Relaxed structures from a DFT study of interstitial C near the interface of Al2O3 on 4H-SiC(0001)

They can include metastable forms and reference structures, such as a clean host or a free molecule. Learned potentials proposed many of the starting structures, and made any amorphous part.

A periodic cell (Al50C76H4O81Si75), relaxed in r2SCAN:
286
Lattice="11.0974 0 0 -0.4268 11.0892 0 0.2194 0.2714 24.2736" pbc="T T T"
C 8.159 0.774 0.134
C 10.282 3.03 0.231
C 7.288 3.719 0.218
C 4.254 4.401 0.171
C 6.438 6.627 0.217
C 0.421 8.173 0.21
C 5.57 9.629 0.181
C 0.041 0.047 0.287
C 5.157 1.491 0.326
C 3.416 7.454 0.288
C 8.653 8.88 0.251
C 2.574 10.447 0.281
C 2.196 2.295 0.362
C 1.245 5.168 0.401
C 9.429 5.947 0.427
Si 6.469 0.247 0.817
Si 8.572 2.49 0.805
Si 5.588 3.241 0.849
Si 4.723 6.127 0.783
Si 6.862 8.371 0.774
Si 0.436 1.801 0.87
Si 7.694 5.428 0.893
Si 1.651 6.95 0.884
Si 3.913 9.184 0.877
Si 0.858 9.862 0.884
Si 8.979 10.65 0.851
Si 3.473 1.04 0.985
Si 2.613 4.007 0.998
Si 9.887 7.667 0.98
Si 10.656 4.693 1.062
C 6.452 0.271 2.734
C 8.575 2.494 2.736
C 4.716 6.187 2.712
C 6.885 8.411 2.705
C 3.455 1.028 2.828
C 0.473 1.771 2.77
C 5.583 3.24 2.756
C 2.598 3.989 2.846
C 7.709 5.445 2.787
C 1.728 6.931 2.776
C 9.861 7.677 2.838
C 3.871 9.168 2.758
C 0.898 9.895 2.775
C 9.005 10.638 2.752
C 10.688 4.707 2.891
Si 1.738 0.529 3.417
Si 9.849 1.274 3.392
Si 6.871 2 3.375
Si 3.894 2.758 3.438
Si 8.969 4.207 3.439
Si 6.001 4.966 3.394
Si 3.028 5.722 3.418
Si 8.138 7.177 3.402
Si 5.168 7.916 3.353
Si 2.17 8.661 3.406
Si 10.281 9.411 3.415
Si 7.298 10.133 3.375
Si 4.326 10.877 3.408
Si 0.889 3.479 3.458
Si 0.033 6.446 3.462
C 1.744 0.531 5.306
C 9.855 1.277 5.294
C 6.866 2.005 5.282
C 3.887 2.752 5.32
C 0.896 3.484 5.335
C 8.988 4.221 5.324
C 6.005 4.972 5.292
C 3.029 5.716 5.31
C 0.042 6.447 5.337
C 8.143 7.186 5.298
C 5.162 7.923 5.267
C 2.175 8.661 5.301
C 10.285 9.414 5.303
C 7.296 10.136 5.278
C 4.311 10.878 5.297
Si 6.446 0.279 5.914
Si 3.456 1.022 5.926
Si 0.466 1.759 5.938
Si 8.566 2.498 5.931
Si 5.598 3.246 5.925
Si 2.606 3.986 5.94
Si 10.704 4.717 5.947
Si 7.713 5.464 5.928
Si 4.737 6.206 5.926
Si 1.75 6.94 5.945
Si 9.851 7.687 5.929
Si 6.864 8.417 5.918
Si 3.885 9.153 5.921
Si 0.896 9.893 5.93
Si 8.999 10.64 5.918
C 6.438 0.279 7.801
C 3.457 1.028 7.809
C 0.473 1.76 7.822
C 8.565 2.502 7.819
C 5.604 3.254 7.811
C 2.608 3.986 7.825
C 10.71 4.72 7.829
C 7.727 5.473 7.81
C 4.741 6.209 7.817
C 1.752 6.935 7.829
C 9.856 7.691 7.807
C 6.863 8.419 7.809
C 3.882 9.158 7.818
C 0.902 9.888 7.815
C 8.999 10.643 7.804
Si 8.133 0.773 8.44
Si 5.17 1.525 8.427
Si 2.185 2.26 8.45
Si 10.277 2.987 8.442
Si 4.32 4.481 8.444
Si 9.432 5.972 8.448
Si 8.569 8.917 8.442
Si 10.715 11.117 8.436
Si 7.306 3.763 8.458
Si 1.323 5.209 8.461
Si 6.452 6.694 8.462
Si 3.458 7.435 8.458
Si 0.467 8.162 8.453
Si 5.589 9.646 8.461
Si 2.604 10.398 8.453
C 8.113 0.771 10.335
C 5.172 1.541 10.299
C 10.267 2.978 10.325
C 4.322 4.477 10.339
C 9.452 5.992 10.319
C 0.478 8.153 10.348
C 8.567 8.927 10.321
C 10.721 11.106 10.319
C 2.193 2.269 10.361
C 7.318 3.788 10.373
C 1.325 5.196 10.365
C 6.461 6.691 10.352
C 3.45 7.432 10.357
C 5.579 9.641 10.368
C 2.605 10.413 10.36
Si 0.469 1.75 10.907
Si 8.548 2.493 10.9
Si 5.618 3.258 10.923
Si 10.689 4.721 10.946
Si 8.99 10.646 10.911
Si 6.4 0.283 10.979
Si 3.485 1.057 10.963
Si 2.618 3.993 10.952
Si 7.785 5.53 11.042
Si 4.757 6.207 10.954
Si 1.746 6.91 10.97
Si 9.853 7.714 10.966
Si 6.869 8.412 11.005
Si 3.871 9.153 10.962
Si 0.901 9.874 10.951
H 0.497 1.701 12.382
H 4.72 6.181 12.446
O 10.597 4.682 12.532
O 9.069 10.736 12.545
O 6.177 0.33 12.608
O 3.634 1.152 12.642
O 8.429 2.437 12.561
O 5.61 3.199 12.595
O 2.766 4.016 12.634
O 1.831 6.867 12.636
O 9.749 7.898 12.62
O 6.911 8.278 12.606
O 3.744 9.245 12.617
O 0.882 9.685 12.598
O 8.018 5.693 12.676
Al 4.252 10.825 13.472
Al 4.013 2.916 13.562
Al 8.123 7.436 13.567
Al 9.565 1.074 13.737
Al 9.357 4.151 13.663
Al 2.011 8.5 13.673
Al 10.172 9.453 13.688
Al 6.912 2.387 13.759
Al 2.551 5.448 13.924
O 10.323 2.652 14.128
O 10.488 11.149 14.394
O 7.966 1.047 14.6
O 5.154 1.976 14.634
O 7.746 3.793 14.592
O 8.712 8.92 14.62
O 2.717 10.166 14.596
O 3.944 4.426 14.716
O 2.874 7.115 14.729
O 0.476 8.778 14.779
O 2.033 1.723 14.865
Al 1.099 11.096 14.855
Al 0.702 2.845 15.047
O 1.269 4.592 14.972
O 9.768 5.265 15.06
O 5.171 10.467 15.122
O 7.623 6.838 15.246
Al 7.938 5.154 15.74
Al 6.698 11.196 15.772
Al 0.14 5.536 15.989
Al 3.837 9.64 16.049
Al 4.766 1.426 16.246
Al 8.164 8.404 16.225
Al 4.462 4.433 16.398
Al 2.839 7.197 16.486
O 10.954 2.443 16.628
O 0.985 6.931 16.644
Al 0.378 8.659 16.605
O 0.578 10.71 16.604
O 6.251 4.409 16.75
O 4.534 8.028 16.798
O 6.422 1.408 16.89
O 2.325 8.93 16.871
O 7.398 10.039 16.887
O 3.488 11.162 16.987
O 4.062 2.821 17.114
O 9.717 8.485 17.163
O 8.891 5.087 17.327
O 3.26 5.559 17.255
Al 0.222 0.99 17.555
Al 6.856 2.976 17.709
O 0.348 4.759 17.663
O 7.296 7.473 17.718
Al 10.042 3.606 17.762
Al 1.943 10.535 17.802
O 8.537 2.661 18.105
Al 5.631 7.821 18.177
O 1.85 1.161 18.319
Al 1.908 5.143 18.402
Al 8.613 6.475 18.383
O 9.653 11.264 18.542
Al 3.297 2.15 18.558
O 0.583 9.082 18.627
Al 7.162 10.343 18.672
O 5.563 9.533 18.828
Al 9.903 9.045 18.994
O 10.653 2.644 19.229
O 2.378 3.562 19.184
O 4.644 1.236 19.395
Al 9.165 1.5 19.412
O 6.155 3.471 19.363
O 5.259 6.416 19.382
O 9.822 7.217 19.432
O 2.67 10.185 19.35
O 7.39 0.834 19.556
O 8.198 9.309 19.615
Al 4.339 10.523 19.618
O 2.008 6.402 19.747
O 8.064 5.542 19.779
Al 1.823 8.629 19.824
Al 6.406 5.131 19.972
Al 1.022 2.872 20.132
Al 5.953 2.029 20.445
O 3.499 8.28 20.429
Al 3.807 6.584 20.45
O 1.533 1.377 21.032
Al 9.392 6.298 20.959
O 10.215 9.685 20.96
O 9.66 1.199 21.209
O 0.647 4.214 21.19
O 3.482 5.099 21.352
Al 8.502 9.18 21.425
O 4.566 10.485 21.39
Al 11.178 0.263 21.474
O 1.421 9.183 21.498
O 4.49 2.446 21.624
Al 1.505 5.831 21.622
O 11.024 6.873 21.732
O 8.198 7.398 21.707
O 7.241 2.365 21.785
O 6.407 5.146 21.794
Al 3.13 9.443 21.936
O 9.229 4.699 22.016
O 5.623 8.042 21.965
O 7.317 10.424 21.965
Al 3.017 1.419 22.112
Al 8.298 0.989 22.391
Al 7.63 3.991 22.523
Al 6.715 6.848 22.523
Al 0.019 8.565 22.504
Al 5.792 9.702 22.473
Al 4.021 3.977 22.588
O 2.685 6.963 22.568
Al 10.791 4.134 22.73
O 2.789 10.97 23.039
O 0.394 0.281 23.134
O 9.361 9.12 23.114
O 2.635 2.785 23.167
C 3.292 7.919 23.181
O 1.147 5.131 23.281
H 5.359 1.742 23.506
H 9.704 6.265 23.614

A periodic cell (Al50C76H4O81Si75, charge -1, net moment 1 μB), relaxed in r2SCAN:
286
Lattice="11.0974 0 0 -0.4268 11.0892 0 0.2194 0.2714 24.2736" pbc="T T T"
C 8.188 0.736 0.129
C 10.333 3.03 0.194
C 7.336 3.679 0.244
C 4.317 4.386 0.162
C 0.43 8.168 0.206
C 5.594 9.556 0.202
C 0.067 0.013 0.263
C 5.194 1.446 0.293
C 2.247 2.305 0.261
C 6.475 6.614 0.25
C 3.46 7.395 0.252
C 8.657 8.856 0.283
C 1.282 5.197 0.37
C 9.454 5.929 0.432
C 2.631 10.307 0.52
Si 6.495 0.205 0.804
Si 0.491 1.785 0.791
Si 8.619 2.459 0.795
Si 5.627 3.196 0.836
Si 4.762 6.085 0.795
Si 6.892 8.343 0.825
Si 3.489 0.979 0.884
Si 2.655 3.996 0.94
Si 7.73 5.392 0.904
Si 1.661 6.957 0.883
Si 3.951 9.111 0.931
Si 0.89 9.839 0.909
Si 9.009 10.628 0.865
Si 10.699 4.685 1.047
Si 9.905 7.649 0.986
C 6.474 0.241 2.727
C 0.505 1.744 2.723
C 8.614 2.465 2.73
C 5.611 3.212 2.747
C 4.748 6.163 2.723
C 6.91 8.383 2.742
C 3.475 1.016 2.78
C 2.624 3.976 2.807
C 7.739 5.419 2.796
C 1.762 6.924 2.773
C 9.887 7.654 2.847
C 3.916 9.117 2.808
C 0.902 9.87 2.805
C 9.022 10.611 2.766
C 10.721 4.687 2.878
Si 1.768 0.512 3.394
Si 9.885 1.249 3.379
Si 6.9 1.973 3.361
Si 3.914 2.733 3.408
Si 0.921 3.453 3.428
Si 9.002 4.181 3.432
Si 6.029 4.935 3.393
Si 3.055 5.699 3.408
Si 8.168 7.15 3.416
Si 5.203 7.882 3.39
Si 2.194 8.647 3.421
Si 10.297 9.389 3.431
Si 7.318 10.111 3.387
Si 4.341 10.861 3.392
Si 0.062 6.426 3.457
C 1.767 0.516 5.295
C 9.884 1.258 5.288
C 6.891 1.986 5.274
C 3.908 2.736 5.303
C 0.921 3.463 5.316
C 9.015 4.202 5.32
C 6.029 4.951 5.293
C 3.05 5.697 5.305
C 0.068 6.428 5.335
C 8.168 7.165 5.309
C 5.188 7.898 5.293
C 2.195 8.643 5.312
C 10.301 9.394 5.317
C 7.315 10.119 5.288
C 4.329 10.864 5.29
Si 6.463 0.263 5.912
Si 3.475 1.009 5.918
Si 0.491 1.742 5.931
Si 8.591 2.479 5.924
Si 5.619 3.226 5.916
Si 2.627 3.967 5.93
Si 10.731 4.696 5.94
Si 7.737 5.442 5.929
Si 4.758 6.183 5.932
Si 1.774 6.922 5.947
Si 9.875 7.668 5.935
Si 6.889 8.399 5.93
Si 3.907 9.138 5.925
Si 0.916 9.88 5.931
Si 9.019 10.625 5.922
C 6.453 0.267 7.799
C 3.474 1.017 7.806
C 0.491 1.749 7.819
C 8.584 2.488 7.816
C 5.62 3.239 7.806
C 2.625 3.973 7.819
C 10.73 4.705 7.826
C 7.746 5.456 7.811
C 4.758 6.193 7.821
C 1.771 6.921 7.832
C 9.877 7.677 7.811
C 6.883 8.407 7.817
C 3.899 9.147 7.821
C 0.919 9.878 7.818
C 9.017 10.632 7.807
Si 8.149 0.761 8.441
Si 5.185 1.513 8.428
Si 2.202 2.249 8.449
Si 10.294 2.974 8.443
Si 4.336 4.466 8.444
Si 9.452 5.958 8.45
Si 8.589 8.906 8.447
Si 10.733 11.107 8.438
Si 7.323 3.748 8.458
Si 1.341 5.197 8.463
Si 6.47 6.68 8.463
Si 3.476 7.423 8.463
Si 0.486 8.152 8.457
Si 5.606 9.636 8.464
Si 2.621 10.389 8.456
C 8.124 0.762 10.333
C 5.184 1.534 10.299
C 10.279 2.97 10.328
C 4.334 4.469 10.339
C 9.468 5.984 10.32
C 6.475 6.682 10.348
C 8.582 8.92 10.324
C 10.734 11.1 10.322
C 2.206 2.264 10.362
C 7.331 3.778 10.374
C 1.338 5.189 10.369
C 3.465 7.426 10.363
C 0.493 8.147 10.352
C 5.592 9.635 10.368
C 2.619 10.409 10.361
Si 0.483 1.744 10.913
Si 8.559 2.482 10.906
Si 5.629 3.251 10.926
Si 9.002 10.641 10.916
Si 6.41 0.277 10.984
Si 3.497 1.053 10.971
Si 2.631 3.989 10.959
Si 10.7 4.713 10.953
Si 7.799 5.524 11.042
Si 4.773 6.2 10.955
Si 1.76 6.905 10.979
Si 9.867 7.708 10.975
Si 6.881 8.406 11
Si 3.884 9.151 10.97
Si 0.914 9.869 10.956
H 0.512 1.699 12.388
H 4.742 6.171 12.446
O 10.598 4.684 12.538
O 9.072 10.74 12.549
O 6.177 0.329 12.608
O 3.638 1.158 12.645
O 8.428 2.413 12.561
O 5.613 3.204 12.598
O 2.775 4.025 12.639
O 1.837 6.871 12.644
O 9.758 7.898 12.626
O 6.911 8.276 12.597
O 3.755 9.252 12.621
O 0.891 9.688 12.599
O 8.027 5.698 12.671
Al 4.254 10.833 13.489
Al 4.016 2.942 13.576
Al 8.117 7.441 13.572
Al 9.548 1.083 13.749
Al 9.37 4.172 13.693
Al 2.016 8.518 13.694
Al 10.16 9.459 13.71
Al 6.91 2.395 13.77
Al 2.543 5.469 13.948
O 10.319 2.66 14.134
O 10.466 11.156 14.413
O 7.948 1.062 14.612
O 5.135 1.999 14.647
O 7.741 3.808 14.576
O 8.694 8.917 14.613
O 2.714 10.175 14.598
O 3.922 4.445 14.741
O 2.872 7.139 14.741
O 0.484 8.828 14.797
O 2.002 1.718 14.886
Al 1.08 11.082 14.879
O 1.258 4.609 14.974
Al 0.69 2.864 15.073
O 9.766 5.271 15.092
O 5.163 10.492 15.123
O 7.595 6.839 15.223
Al 7.882 5.163 15.737
Al 6.671 11.236 15.805
Al 0.146 5.562 16.012
Al 3.832 9.68 16.068
Al 8.14 8.412 16.232
Al 4.726 1.478 16.273
Al 4.415 4.476 16.442
Al 2.853 7.25 16.508
O 1.002 6.962 16.629
Al 0.385 8.683 16.648
O 0.561 10.722 16.637
O 10.933 2.507 16.651
O 6.208 4.439 16.723
O 4.54 8.093 16.772
O 6.378 1.441 16.899
O 2.32 8.977 16.912
O 7.397 10.081 16.895
O 3.459 11.2 16.983
O 9.709 8.519 17.111
O 4.035 2.859 17.166
O 8.789 5.092 17.326
O 3.242 5.623 17.297
Al 0.196 1.022 17.525
Al 6.8 3.022 17.716
O 0.32 4.814 17.677
O 7.265 7.531 17.68
Al 9.97 3.678 17.755
Al 1.942 10.62 17.825
O 8.476 2.683 18.033
Al 5.594 7.9 18.202
O 1.816 1.251 18.286
O 10.04 0.357 18.536
Al 1.871 5.275 18.472
Al 8.339 6.351 18.451
Al 3.273 2.192 18.631
O 0.513 8.942 18.631
Al 7.174 10.406 18.685
Al 9.862 8.823 18.923
O 5.583 9.616 18.858
O 2.343 3.651 19.215
O 10.467 2.888 19.316
O 6.059 3.43 19.348
Al 9.11 1.611 19.409
O 5.45 6.573 19.4
O 9.653 7.079 19.387
O 2.449 10.257 19.442
O 4.532 1.137 19.505
O 7.371 0.887 19.574
O 8.257 9.357 19.595
O 1.758 6.513 19.808
Al 1.842 8.525 19.773
Al 4.165 10.235 19.753
O 7.864 5.427 19.855
O 3.626 8.292 19.904
Al 0.89 3.085 20.085
Al 6.113 5.064 20.137
Al 5.922 1.97 20.402
Al 4.295 6.955 20.794
Al 9.235 6.242 20.949
O 1.312 1.634 21.001
O 10.245 9.719 21.04
O 4.272 5.173 21.062
O 9.584 1.205 21.21
O 0.646 4.422 21.172
Al 8.507 9.195 21.409
Al 11.14 0.367 21.457
Al 1.273 6.137 21.541
O 1.481 8.888 21.514
O 4.44 10.258 21.527
O 4.523 2.55 21.583
O 8.083 7.429 21.645
O 7.206 2.314 21.812
O 10.79 6.972 21.76
Al 2.928 1.713 21.885
O 9.246 4.677 22.029
O 6.522 5.084 21.972
O 5.486 7.828 21.956
O 7.227 10.343 21.952
Al 2.849 9.715 22.305
Al 8.244 0.924 22.376
O 2.989 6.892 22.35
Al 4.218 4.114 22.497
Al -0.074 8.68 22.487
Al 5.723 9.562 22.496
Al 7.699 3.902 22.552
Al 6.752 6.765 22.582
O 2.367 11.308 22.6
Al 10.841 4.214 22.717
O 2.639 2.995 23.087
O 9.265 9.018 23.142
O 10.857 11.124 23.127
O 1.133 5.325 23.238
C 3.306 7.903 23.169
H 5.394 1.715 23.472
H 9.728 6.274 23.62

A periodic cell (Al50C76H4O81Si75, charge -2), relaxed in r2SCAN:
286
Lattice="11.0974 0 0 -0.4268 11.0892 0 0.2194 0.2714 24.2736" pbc="T T T"
C 8.171 0.818 0.097
C 4.272 4.443 0.142
C 0.436 8.206 0.186
C 0.074 0.111 0.284
C 5.188 1.524 0.341
C 10.307 3.07 0.269
C 7.322 3.754 0.257
C 6.5 6.698 0.274
C 3.42 7.388 0.261
C 8.693 8.939 0.278
C 5.686 9.684 0.261
C 2.58 10.495 0.294
C 2.154 2.353 0.374
C 1.235 5.215 0.377
C 9.448 5.986 0.448
Si 6.516 0.301 0.833
Si 8.593 2.521 0.803
Si 5.601 3.284 0.828
Si 4.785 6.178 0.801
Si 1.665 6.974 0.842
Si 6.92 8.431 0.827
Si 3.998 9.265 0.805
Si 8.997 10.708 0.826
Si 3.488 1.101 0.945
Si 0.435 1.846 0.942
Si 7.727 5.46 0.919
Si 0.876 9.889 0.879
Si 2.631 4.06 0.955
Si 9.916 7.706 0.977
Si 10.674 4.731 1.069
C 4.74 6.21 2.733
C 6.909 8.444 2.746
C 3.871 9.191 2.725
C 6.466 0.314 2.754
C 3.451 1.074 2.807
C 0.47 1.805 2.82
C 8.587 2.519 2.751
C 5.593 3.276 2.759
C 2.604 4.033 2.829
C 7.726 5.474 2.813
C 1.738 6.966 2.767
C 9.873 7.71 2.844
C 0.894 9.927 2.777
C 9.017 10.682 2.75
C 10.701 4.741 2.904
Si 5.178 7.947 3.343
Si 1.745 0.56 3.413
Si 9.851 1.306 3.412
Si 6.878 2.039 3.379
Si 3.9 2.8 3.421
Si 8.984 4.233 3.445
Si 6.014 4.991 3.403
Si 3.038 5.757 3.405
Si 8.156 7.205 3.418
Si 2.173 8.689 3.385
Si 10.285 9.446 3.412
Si 7.312 10.172 3.381
Si 4.328 10.915 3.378
Si 0.903 3.518 3.462
Si 0.05 6.48 3.458
C 1.752 0.554 5.306
C 9.858 1.301 5.314
C 6.872 2.036 5.292
C 3.892 2.78 5.315
C 0.906 3.512 5.343
C 8.999 4.244 5.335
C 6.016 4.996 5.304
C 3.036 5.742 5.308
C 0.05 6.473 5.34
C 8.153 7.208 5.313
C 5.168 7.951 5.265
C 2.182 8.686 5.292
C 10.288 9.439 5.307
C 7.306 10.165 5.287
C 4.314 10.903 5.281
Si 6.45 0.305 5.906
Si 3.462 1.047 5.915
Si 0.473 1.783 5.936
Si 8.569 2.523 5.939
Si 5.603 3.272 5.926
Si 2.615 4.013 5.938
Si 10.713 4.742 5.948
Si 7.722 5.485 5.935
Si 4.743 6.231 5.921
Si 1.758 6.964 5.939
Si 9.86 7.71 5.931
Si 6.871 8.443 5.915
Si 3.89 9.178 5.91
Si 0.902 9.915 5.922
Si 9.005 10.663 5.925
C 6.44 0.297 7.796
C 3.462 1.044 7.802
C 0.478 1.777 7.821
C 8.567 2.521 7.828
C 5.605 3.272 7.814
C 2.614 4.006 7.826
C 10.714 4.737 7.832
C 7.73 5.487 7.819
C 4.744 6.226 7.816
C 1.757 6.952 7.827
C 9.861 7.707 7.809
C 6.867 8.438 7.808
C 3.887 9.176 7.81
C 0.905 9.904 7.81
C 9.004 10.659 7.81
Si 8.137 0.788 8.44
Si 5.173 1.541 8.423
Si 2.19 2.276 8.443
Si 10.281 3.002 8.443
Si 4.324 4.499 8.448
Si 0.471 8.178 8.449
Si 8.573 8.932 8.442
Si 2.608 10.411 8.442
Si 10.721 11.132 8.436
Si 7.305 3.777 8.469
Si 1.326 5.225 8.463
Si 9.436 5.986 8.45
Si 6.453 6.712 8.459
Si 3.462 7.452 8.454
Si 5.593 9.664 8.457
C 8.118 0.777 10.332
C 5.172 1.549 10.291
C 10.269 2.984 10.322
C 4.322 4.488 10.345
C 9.451 5.997 10.319
C 6.458 6.704 10.344
C 0.48 8.16 10.34
C 8.57 8.934 10.318
C 2.607 10.416 10.342
C 10.726 11.114 10.32
C 2.196 2.277 10.351
C 7.312 3.792 10.387
C 1.321 5.203 10.37
C 3.453 7.444 10.352
C 5.585 9.656 10.364
Si 3.484 1.054 10.943
Si 0.474 1.759 10.904
Si 8.552 2.497 10.904
Si 5.607 3.26 10.947
Si 0.907 9.877 10.949
Si 8.996 10.651 10.915
Si 6.404 0.298 10.975
Si 2.618 3.999 10.953
Si 10.68 4.724 10.955
Si 7.777 5.541 11.04
Si 4.757 6.22 10.953
Si 1.749 6.92 10.968
Si 9.855 7.717 10.96
Si 6.871 8.423 11.004
Si 3.877 9.167 10.958
H 0.508 1.716 12.377
H 4.723 6.196 12.444
O 10.553 4.657 12.537
O 9.076 10.724 12.546
O 6.193 0.371 12.606
O 3.615 1.122 12.609
O 8.44 2.415 12.558
O 5.572 3.162 12.613
O 2.752 4.001 12.63
O 1.834 6.872 12.627
O 9.756 7.882 12.608
O 6.914 8.29 12.6
O 3.771 9.259 12.604
O 0.899 9.676 12.589
O 7.982 5.714 12.663
Al 4.267 10.836 13.498
Al 3.93 2.831 13.594
Al 8.11 7.413 13.566
Al 6.891 2.312 13.734
Al 9.349 4.085 13.692
Al 2.018 8.482 13.682
Al 10.19 9.409 13.702
Al 9.574 1.029 13.762
Al 2.569 5.417 13.936
O 10.334 2.606 14.146
O 10.523 11.115 14.387
O 7.963 0.993 14.589
O 5.081 1.839 14.608
O 7.723 3.741 14.556
O 8.717 8.874 14.607
O 2.725 10.153 14.577
O 3.923 4.361 14.727
O 2.902 7.079 14.715
O 2.088 1.744 14.764
O 0.481 8.712 14.755
Al 1.145 11.103 14.84
O 1.257 4.579 14.934
Al 0.732 2.829 15.04
O 9.746 5.192 15.083
O 5.197 10.355 15.078
O 7.62 6.785 15.228
Al 7.862 5.085 15.755
Al 6.679 11.138 15.763
Al 0.129 5.513 15.969
Al 3.866 9.59 16.052
Al 8.166 8.347 16.224
Al 4.728 1.406 16.273
Al 4.446 4.394 16.419
Al 2.864 7.16 16.482
O 11.082 2.384 16.626
O 0.999 6.89 16.619
Al 0.402 8.625 16.595
O 0.657 10.689 16.567
O 6.237 4.32 16.68
O 6.386 1.346 16.834
O 4.546 7.982 16.809
O 2.334 8.879 16.813
O 7.379 9.957 16.846
O 3.508 11.104 16.979
O 4 2.79 17.114
O 9.74 8.5 17.115
O 3.244 5.529 17.248
O 8.807 5.006 17.345
Al 0.295 0.918 17.545
O 0.304 4.726 17.6
Al 6.923 2.864 17.68
Al 10.032 3.547 17.696
O 7.279 7.431 17.691
O 8.619 2.473 17.825
Al 1.981 10.441 17.84
Al 5.619 7.78 18.225
O 1.889 1.078 18.355
Al 1.832 5.214 18.39
Al 8.525 6.385 18.418
Al 3.236 2.179 18.591
O 0.605 9.072 18.602
Al 7.144 10.224 18.632
O 9.778 11.193 18.552
O 5.528 9.494 18.872
Al 9.907 9.021 18.953
O 10.547 2.671 19.231
O 2.285 3.588 19.163
Al 9.136 1.4 19.297
O 6.386 3.366 19.268
O 2.801 9.974 19.299
O 7.518 0.684 19.375
O 9.788 7.166 19.372
O 4.563 1.339 19.489
O 5.318 6.496 19.498
O 1.676 6.481 19.643
O 8.197 9.219 19.573
Al 4.373 10.612 19.69
O 8.001 5.531 19.84
Al 1.796 8.463 19.833
Al 0.923 2.902 20.102
Al 6.315 5.006 20.095
Al 5.466 2.502 20.653
O 3.285 8.125 20.75
O 4.874 4.206 20.872
Al 9.356 6.294 20.936
O 1.331 1.402 20.987
Al 4.354 6.841 21.006
O 10.132 9.723 20.966
O 9.497 1.164 21.198
O 0.677 4.238 21.188
Al 1.418 5.911 21.444
Al 8.433 9.239 21.391
O 4.467 10.374 21.429
Al 11.029 0.299 21.482
O 1.294 9.26 21.453
O 10.983 6.95 21.679
O 7.041 2.402 21.832
O 3.185 5.714 21.823
O 8.29 7.483 21.755
O 4.098 2.247 21.895
O 6.693 5.275 21.947
O 5.619 7.81 21.898
O 9.311 4.677 22.039
Al 2.947 9.471 22.011
O 7.13 10.325 21.967
Al 8.069 0.952 22.3
Al 2.561 1.454 22.325
Al 3.912 4.11 22.409
Al -0.048 8.601 22.467
Al 7.699 3.98 22.558
Al 6.896 6.86 22.615
Al 5.558 9.54 22.587
Al 10.879 4.147 22.756
O 0.492 0.55 23.122
O 9.365 9.271 23.134
O 2.652 11.003 23.094
O 2.232 2.979 23.195
O 1.04 5.375 23.256
H 5.347 1.772 23.523
C 3.699 8.521 23.458
H 9.725 6.274 23.634
